Computed values

GaAl2As2Sb (space group I-4m2), external pressure of 1.5 GPa / DFT-r2SCAN (remark: doubtful: the result may have an error that comes from the set-up or the analysis) / lowest optical phonon at the zone centre (negative if imaginary) 74.11 cm⁻¹
Ba2SnO4 (space group Pbam) / DD-PBE0 / calculated band gap 4.3 eV
Tl2PdHgCl6 (space group C2/m) / DFT (LDA) / lowest optical phonon at the zone centre (negative if imaginary) 35.47 cm⁻¹
MgAl4As4Se (space group R3m) / DFT-HSE06 / calculated smallest direct gap 2.453 eV
Mn2AlPd9 (space group P-3m1) / rVV10 / calculated band gap 0.0 eV
Ir2Cu2Ni (space group R-3m) / PET-OMat-S (machine-learned potential) / lowest optical phonon at the zone centre (negative if imaginary) 64.56 cm⁻¹
Pt3S4Se2 (space group C2/m) / rVV10 / highest zone-centre vibration of the computed cell 315.7 cm⁻¹
Lu2BiSbO6 (space group R3), (0001) biaxial strain, ε = -0.5% / SCAN0 / calculated smallest direct gap 5.133 eV